Computed values

crystal  space group  case  method  result  experiment
KMo2O8Sm  I-4  -  DFT-r2SCAN  energy of formation -2.6 eV per atom  -
Ba2OsO4  I4/mmm  -  r²SCAN+rVV10  density 8.26 g/cm³; cohesive energy 5.78 eV/atom; states at Fermi level 0.288 per eV per atom  -
LuNi  Cmcm  (010) surface, no spin  DFT-PBE  work function 3.0 eV  -
Al6Fe  Cmcm  H interstitial (H_{i})  DFT-r2SCAN  binding energy of one added H atom -0.59 eV; volume that one added H atom takes up 2.4 Å³; change of the cell's net moment with one H atom added 0.00 μB  -
H|Si4|CN at +1.5% strain with 17×10¹² electrons per cm²  -  -  Ours   (LDA, charged gate)  Stark shift of the gap -45 meV; gate voltage 1.72 V; capacitance-equivalent thickness 1.70 nm  -
AlSb with 32% GaSb, doped with 10^20 cm⁻³ Cd, grown at 400 °C with anion share 0.65  -  -  VASP (PBEsol with hybrid band edges)  log10 of the holes per cm³ 19.44; acceptor level 0.0297 eV; supersaturation 0.322 eV  -
BiK3Se3  P2_13  -  DFT-HSE06  calculated band gap 2.9 eV  -
HLiO  P4/nmm  ion: Li, by: vacancy, directions: 1  r²SCAN (on a learned potential's structures, which DFT didn't relax again where its forces were small, with any size correction from that potential's own relaxations)  migration barrier for Li by vacancies 0.41 eV  -
BaCuSi  P2_13  -  DFT-r2SCAN  energy of formation -0.4 eV per atom  -
O6PbV2  C2/m  -  r²SCAN+rVV10  depth of the self-trapped hole's level 0.99 eV; hole self-trapping energy 0.37 eV  -
B2Co3Dy (10-10)  P6/mmm  -  learned potential, on a structure that it relaxed and DFT didn't  adsorption energy of N by a learned potential, which relaxed the structure -1.12 eV  -
Na2ZrO3  C2/m  -  r²SCAN with spin-orbit coupling, ΔSCF scaled to measurement  energy of Bi³⁺'s A band in absorption 3.88 eV  -
CoY2 (100)  I4/mcm  -  DFT-r2SCAN  surface energy 0.9 J/m²  -
RhIrP  F-43m  -  DFT-r2SCAN  density 12.84 g/cm³; energy above competing phases -5 meV/atom; cohesive energy 5.98 eV/atom; states at Fermi level 0.27 per eV per atom  -
Cu2LaP2  I4/mmm  -  DFT-PBEsol  density 6.66 g/cm³; states at Fermi level 0.30 per eV per atom  -
BiBO3  P21/c  -  DFT-r2SCAN  energy of formation -1.9 eV per atom  -
Na3TaBr2F6  P-1  -  r²SCAN+rVV10  density 3.70 g/cm³; cohesive energy 4.56 eV/atom  -
Al2O7Rh2Zn (11-20)  R3m  -  DFT-r2SCAN  ionization potential 5.0 eV  -
AlBC38N2Si38  Pm  -  DFT-r2SCAN  electronic permittivity by r2SCAN 6.53  -
CsFe2P2  I4/mmm  -  DFT-PBE  volume 21 Å³ per atom  -
WZ AlAs  -  -  r²SCAN+rVV10  density 3.72 g/cm³; energy above competing phases 6 meV/atom; cohesive energy 4.00 eV/atom  AlAs (F-43m): density = 3.729 g/cm³ (300 K), cohesive energy = 3.78 eV per atom (bulk 3D crystal)
HfSTe (001)  Pnma  -  DFT-r2SCAN  ionization potential 5.1 eV  -
CaMo2N3  R3m  -  r²SCAN+rVV10  energy of formation -0.9 eV per atom  -
HO–Si–CH2–Si–F surface dimer  -  -  DFT-PBE  strain and crowding energy 0.05 eV per dimer; ionisation energy 5.32 eV  -